Compound  Space group  System  Method  Remark  Result
Cu diffusion along the (20-21)[1-210] symmetric tilt grain boundary in hcp Ru  -  -  RPBE  the same calculation in r2SCAN missed its lab check  energy difference between substitutional Cu and the most stable state of Cu there 0.00 eV; relative energy of the substitutional Cu–vacancy pair on Ru sites, referenced to the most stable Cu state there 1.69 eV
amorphous In-Ga-Zn oxide (In:Ga:Zn = 1:3:2)  -  Ga atom (bonded to 4 O; 3.91 Å from the defect) at an O vacancy (charge 0; the missing O was bonded to 2 Ga and 2 Zn; nearest metals Zn at 1.5 Å, Ga at 1.5 Å, Zn at 2.3 Å, Ga at 2.3 Å and Ga at 3.5 Å)  HSE06 on r2SCAN geometries  such values missed their lab check; a learned potential made the glass  ⁷¹Ga NMR quadrupolar coupling parameter C_Q -3.1 MHz
ZrSiO4  I41/amd  Ba on Si's site  DFT-r2SCAN  -  closest barium–oxygen distance, charge state -1 2.13 Å; Ba off-site displacement, q = -1 0.93 Å; closest barium–oxygen distance, charge state -2 2.27 Å; Ba off-site displacement, q = -2 1.00 Å
H adatom on Mo(321) precovered with 7.2 Cl atoms per nm²  -  supercell area of 1.11 nm²  r2SCAN+rVV10//rev-vdW-DF2  the same calculation in rev-vdW-DF2 missed its lab check on clean surfaces  E_form (ref. H2(g)) -0.73 eV; shift in adsorption energy vs. the clean surface (positive if weaker) 0.17 eV
substitutional Al on the Si site near the interface of SiO2 on the polar faces of Al0.25Ga0.75N  -  interface 1, a-SiO2 on the metal face of Al0.25Ga0.75N(0001), 3.7 Å into the SiO2, site coordinated by 4 O  HISS  one site in one model; shallow levels aren't counted  stable charge state q for E_F anywhere in the Al0.25Ga0.75N band gap -1 e
GaInAs2  -  recoil event initiated on the gallium sublattice, CuAu-ordered zinc blende, PKA bonded to 4 As, 144-atom supercell, 0 K, recoil along [0.33 -1 -0.5], 25° from the nearest bond direction, impact parameter 1.0 Å to the As atom 2.3 Å ahead, single trajectory at E_PKA = 11.9 eV  r2SCAN molecular dynamics  -  time to peak potential energy 191.7 fs; PKA displacement at the potential energy maximum 2.62 Å; As–As distance of closest approach in the simulation cell 2.29 Å; closest approach between any arsenic atom and any gallium atom in the cell 1.80 Å; closest approach between any arsenic atom and any indium atom in the cell 2.37 Å; Ga–Ga distance of closest approach in the simulation cell 2.33 Å
one sulfur atom introduced into the amorphous MoN structure  -  one cell, TS of the lowest-barrier percolation pathway, neighbors N–1.91 Å, Mo–2.31/2.33/2.33/2.61/2.90 Å, ZPE neglected  RPBE on rescaled r2SCAN geometries  not checked against measurements; for H in metallic glasses such barriers are mostly above the measured ones; a learned potential made the glass  permeation activation energy E_P per atom relative to S2 gas in its triplet state 2.54 eV
pair of Pt(111) electrodes separated by amorphous HfO2  -  Pt atom (bonded to 1 O at 2.00 Å and 9 Pt at 2.61 to 2.99 Å; bonded to the added O; 2.3 Å into the electrode from the electrode's outer plane) at interstitial O (2.9 Å into the electrode from the electrode's outer plane) in a stack  r2SCAN ΔSCF  atoms' shifts narrowly missed their lab check; one small model of the interface; the stack has a lower, rebuilt form; includes a wider rearrangement of the stack  Pt 4f core-level shift (CLS) referenced to the mean binding energy within the electrode in the absence of the defect 0.47 eV
hydroxylated monoclinic ZrO2(-111), with 4.5 bridging OH per nm²  -  surface O atom (bonded to 2 Zr, and to O of the adsorbate; 0.3 Å below the adsorbate-free surface's top heavy atom) beside adsorbed atomic O, coverage 0.75 per nm²  r2SCAN on r2SCAN+rVV10 geometries  a bond of the surface opens  Bader effective charge of oxygen in the ground state -0.67 e
free-standing (101) slab of nonpolar orthorhombic (Pbcn) HfO2 with 8 cation layers  -  planes indexed using lattice constants 4.9, 5.7, 5.2 Å, after adsorption of 2 H2O on each face of the 41 Å² cell  PBEsol on r2SCAN+rVV10 geometries  the same calculation in r2SCAN+rVV10 missed its lab check  surface energy γ (mean of both faces, relative to the crystal and free H2O at 0 K) 0.3 J m-2
aqueous etch step in which water breaks the Si-O bond of the Hf-silicate cluster SiF3-OHf(OH)3 with the aid of H3PO4  -  1 M etchant, 3 more waters treated explicitly, associative channel  r2SCAN-D4/SMD//B3LYP-D4  this method missed its lab check; includes the metal's uptake of water; the metal may hold too few waters; forms with a further bridge, which can be much lower, were left out  Gibbs free energy of the reactant complex relative to the separated reactants at 25 °C -48.0 kJ/mol; Gibbs activation energy ΔG‡ of TS1 measured from the separate reactants (2 H transfers with formation of the Si-O bond, 25 °C) -40.1 kJ/mol; G_rel of the 1st intermediate (adduct, T = 25 °C, referenced to separated reactants) -54.6 kJ/mol; ΔG(IM2) relative to isolated reactants (adduct, T = 25 °C) -35.7 kJ/mol; ΔG(TS3, Si–O formation) vs. separated reactants at 25 °C -19.7 kJ/mol; Int3 adduct free energy vs. free reactants (25 °C) -42.2 kJ/mol
gas-phase dissociative electron attachment e⁻ + AcOtBu → (CH3)3COCO⁻ + CH3  -  parent molecule: tert-butyl acetate  CCSD(T)//ωB97X-D3(BJ)  not checked against measurements  thermochemical reaction threshold ΔE(0 K) 2.55 eV
SiO2(101) (α-cristobalite, 4.9 single silanols/nm²)  -  reaction O-SiMeCl2* + NH3 → O-SiMeCl(NH2)* + HCl (co-reactant's ligand exchange; following O-H* + SiMeCl3 → O-SiMeCl2* + HCl; the grafted Si is bonded to one O of the surface), cell area 1.63 nm²  r2SCAN+rVV10  -  change in outward dipole moment per cell from the pre-reaction to the post-reaction surface (any gaseous product removed) -0.01 e Å
a single Al adatom at an A step (with a square microfacet) of Pd(111)  -  -  transition-state theory on PBEsol  the same calculation in r2SCAN+rVV10 missed its lab check on barriers; the adatom is metastable, as it's lower once it enters or rearranges the surface; only a scale, as the barrier is under 3 kT  single-path rate of terrace migration by hopping at 400 °C 2.5e+11 s⁻¹
polar orthorhombic (Pca21) ZrO2 with Ca on 6.25% of the cation sites and Ta on 12.5% of the cation sites  -  stress-free, one quasi-random Zr26Ta4Ca2O64 cell  DFT-PBEsol  -  mean static k value at fixed strain 28.4; static k value along the long a-axis at fixed strain 23.4; static dielectric tensor component ε_22 at constant strain 32.9; static relative permittivity ε_r along the polar c-axis at constant strain 28.8
subsurface F_i in MoSi2(112) (tetragonal, Si termination)  -  8 F* per cell, areal density 9.7 nm⁻², weakest-binding one moved to its minimum-energy site in the first 2.15 Å under the surface, other F* staying adsorbed  rev-vdW-DF2  this method missed its lab check on pure metals  energy difference ΔE with respect to F at the surface adsorption site 5.07 eV
4H-SiC  -  Pt_{i}, 4H polytype, charge state 0  DFT-r2SCAN  such values missed their lab check  C 1s binding energy shift from the defect-free crystal in the initial-state approximation, for one atom 2.0 Å from the defect centre (lower value of 2 site types at this distance) -0.40 eV; initial-state C 1s core-level binding energy shift relative to the pristine crystal for an atom 2.0 Å from the defect center (higher value of 2 inequivalent site types at that distance) 0.75 eV; initial-state C 1s BE shift vs. pristine bulk (one atom, 2.2 Å from defect center) 0.45 eV; initial-state C 1s BE shift vs. pristine bulk (one atom, 2.9 Å from defect center) 0.14 eV; C 1s binding energy shift from the defect-free crystal in the initial-state approximation, for one atom 3.1 Å from the defect centre (lower value of 2 site types at this distance) -0.15 eV; initial-state C 1s core-level binding energy shift relative to the pristine crystal for an atom 3.1 Å from the defect center (higher value of 2 inequivalent site types at that distance) 0.26 eV
gaseous VEt3(OH)  -  name: triethyl(hydroxo)vanadium  ωB97X-D3(BJ)  -  highest Hirshfeld spin population on one ethyl ligand 0.00; Hirshfeld ρ_s(OH ligand) 0.01
transition state of the gas-phase ligand exchange Rh(acac)(cod) + SiCl4 → Rh(cod)Cl + SiCl3OC(CH3)(CHC(CH3)(O))  -  singlet path, step 1 of 2; acac: acetylacetonate, cod: 1,5-cyclooctadiene  ωB97X-D3(BJ)  -  absolute value of the imaginary frequency 141 cm-1; Σq_Hirshfeld (atoms of reactant 1) 0.12 e
unsupported 6-cation-layer slab model of the rutile (P42/mnm) TiO2 (110) surface  -  2×1 cell, bare, 2 Dy on Ti sites and 1 O vacancy per 38 Å² cell, dopants in the middle layers  LDA on r2SCAN+rVV10 geometries  not checked against measurements  solution energy (taking up bixbyite Dy2O3 and giving off rutile TiO2) 0.772 eV per Dy; absolute difference in vacuum-level step between the doped and undoped films 0.70 eV
rhombohedral Bi2Te3  R-3m, No. 166  S_{Te}, at the 6c position surrounded by 3 Bi and 2 Te atoms at 3.36 Å on average, taking μ from the elemental phases  DFT-HSE06  not checked against measurements  ΔH_f (E_F = E_VBM + E_g/2) 0.07 eV; favoured charge state with the Fermi energy at the middle of the band gap 0.00 e; defect formation energy at the valence band maximum (q = 0) 0.07 eV
a-InGaZnO4 at a low density of 5.53 g/cm³  -  Ga atom (neighbours O at 1.83, 1.84, 1.86 and 1.91 Å; nearest metal In at 3.02 Å; 5.27 Å from the defect) at an O vacancy holding one H (charge 0; as H on metal; the missing O was bonded to 1 In and 2 Zn; nearest metals Zn at 1.5 Å, Zn at 2.2 Å, In at 2.3 Å, Ga at 3.0 Å and Zn at 3.4 Å)  HSE06 on r2SCAN geometries  not checked against measurements; a learned potential made the glass; it may ionize in a larger cell; this method's Ga and In couplings were 30 to 70% too small in two measured radicals; the isotropic part lacks core polarization; this form is never the stable one in HSE06  isotropic component of the ⁶⁹Ga hyperfine coupling tensor 45.2 MHz; ⁶⁹Ga principal hyperfine coupling (smallest in magnitude) 43.0 MHz; ⁶⁹Ga HFC tensor principal value of intermediate magnitude 43.0 MHz; ⁶⁹Ga HFC tensor principal value of greatest magnitude 49.6 MHz
the reaction Si2H6* → SiH3SiH2* + H* on Ni/Si-terminated NiSi(111) precovered with 1.9 (Cp) per nm²  -  1.54 nm² cell  harmonic transition-state theory on optB88-vdW//rev-vdW-DF2  the same calculation in rev-vdW-DF2 missed its lab check on clean surfaces' barriers; getting through the layer probably has a higher barrier  log10(k_1/s⁻¹), forward step, T = 200 °C 9.6; log10(k_1/s⁻¹), forward step, T = 300 °C 9.8; log10(k_1/s⁻¹), forward step, T = 400 °C 10.0; log10 of the reverse rate constant in s⁻¹ at 300 °C, per site at unit coverages -0.8; log10 of the reactive uptake coefficient at 300 °C, excluding site blocking by the layer -0.5
wurtzite ZnO  P63mc  Ag on Zn's site next to interstitial H, charge +1, spin 1/2, about Cs symmetry, nucleus: Zn with 4 O at 1.94 to 2.01 Å, 3.03 Å from the atom with the most spin, mean of 2 alike  r2SCAN on HSE06 geometries  sensitive to the k-mesh  Voronoi atomic spin population ρ 0.009 electrons